DFT results

rubidium iron fluoride (RbFeF4) [P4/mbm] / HSE06 / high-frequency relative permittivity 2.30 / index of refraction (n) 1.52 / refractive index anisotropy (Δn) 0.001 / below-gap reflectance 0.042 / αel 6.70 Å³ per formula unit
Ta9O21(PO4) [I-4] / HSE06 / high-frequency relative permittivity 4.16 / index of refraction (n) 2.04 / refractive index anisotropy (Δn) 0.040 / below-gap reflectance 0.117 / αel 57.2 Å³ per formula unit
Hf2Sb2S7 [Imm2] / HSE06 / high-frequency relative permittivity 7.77 / index of refraction (n) 2.79 / refractive index anisotropy (Δn) 0.832 / below-gap reflectance 0.223 / αel 46.3 Å³ per formula unit
Gd2OS2 [P21/c] / r²SCAN and HSE06 / high-frequency relative permittivity 5.65 / ionic part of the relative permittivity 11.7 / index of refraction (n) 2.38 / refractive index anisotropy (Δn) 0.078 / below-gap reflectance 0.166 / αel 14.5 Å³ per formula unit